Calculated properties

PBEsol run on LaP3O9 (C2221, No. 20) (remark: doubtful) finished: hole mass (harmonic mean over directions) = 3.267 m_e
revPBE+D3(BJ) run on anti-CdCl2-type Cs2O (R-3m), -2.25% biaxial strain in the (0001) plane finished: hole mass (harmonic mean over directions) = 2.268 m_e, energy relative to the unstrained cell = 3.588 meV/atom, mean in-plane stress, positive in tension = -0.797 GPa
rev-vdW-DF2 run on Mo3WO8 (P-6m2, No. 187), -1% axial strain in the [1-100] direction finished: hole mass (harmonic mean over directions) = 0.559 m_e, energy relative to the unstrained cell = 1.652 meV/atom, uniaxial stress, positive in tension = -4.371 GPa
PBEsol run on BiLi6KO6 (R-3m, No. 166), +1% axial strain in the [1-100] direction finished: hole mass (harmonic mean over directions) = 1.702 m_e
PBE run on GeBiSbTe4, sheet finished: hole mass (harmonic mean over directions) = 0.436 m_e
r2SCAN run on Al3P2As (Pmm2) finished: hole mass (harmonic mean over directions) = 0.426 m_e
PBE run on CuI, 2D sheet (remark: doubtful) finished: hole mass (harmonic mean over directions) = 0.792 m_e
mBJ run on Al2BiLuO6 (R3, No. 146), +2.4% biaxial strain parallel to (0001), zero out-of-plane strain finished: hole mass (harmonic mean over directions) = 1.924 m_e
revPBE run on HfGe2SiO8 (Cmm2) finished: hole mass (harmonic mean over directions) = 1.619 m_e
LDA run on PbTiSr2O6 (P4/mmm, No. 123) (remark: doubtful) finished: hole mass (harmonic mean over directions) = 0.917 m_e
GLLB-SC run on Al5GaP6 (Cm, No. 8), (100) plane strained biaxially by +2% finished: hole mass (harmonic mean over directions) = 0.384 m_e
mBJ run on zinc-blende AlAs (F-43m, No. 216), +3% shear deformation between [001] and [110] finished: hole mass (harmonic mean over directions) = 0.314 m_e
WC run on Na3AsS4 (P-43m) (remark: doubtful) finished: hole mass (harmonic mean over directions) = 4.356 m_e
PBE+D3 run on RbLiS2 (P3m1) finished: hole mass (harmonic mean over directions) = 1.434 m_e
GLLB-SC run on AlGaIn2S6 (P-6m2, No. 187) finished: hole mass (harmonic mean over directions) = 1.159 m_e
PBE run on AsNbO4 (Cmmm) finished: hole mass (harmonic mean over directions) = 1.437 m_e
r2SCAN run on AlIn3N4 (Pm, No. 6) finished: hole mass (harmonic mean over directions) = 0.283 m_e
optB88-vdW run on MgSn3O4 (P4mm) finished: hole mass (harmonic mean over directions) = 1.130 m_e
rev-vdW-DF2 run on ZnSn7O8 (Cm, No. 8), -1% axial strain in the [100] direction finished: hole mass (harmonic mean over directions) = 2.453 m_e, energy relative to the unstrained cell = 0.241 meV/atom, uniaxial stress, positive in tension = -0.196 GPa
WC run on ZrHfSr2O6 (P4/mmm, No. 123), at a pressure of 5 GPa (remark: doubtful) finished: hole mass (harmonic mean over directions) = 1.189 m_e
PBEsol run on MgCd3Zn4O8 (P3m1), +1% biaxial strain in the (0001) plane finished: hole mass (harmonic mean over directions) = 0.278 m_e, energy relative to the unstrained cell = 1.119 meV/atom, mean in-plane stress, positive in tension = 1.498 GPa
PBE run on LuCaBaAsO6 (F-43m, No. 216) (remark: doubtful) finished: hole mass (harmonic mean over directions) = 1.295 m_e
PBE+U run on Ge3SnTi2O9 (P4/mmm, No. 123) finished: hole mass (harmonic mean over directions) = 1.392 m_e
AM05 run on fluorite CaF2, (111) plane strained biaxially by -1% finished: hole mass (harmonic mean over directions) = 1.918 m_e, energy relative to the unstrained cell = 1.417 meV/atom, mean in-plane stress, positive in tension = -1.295 GPa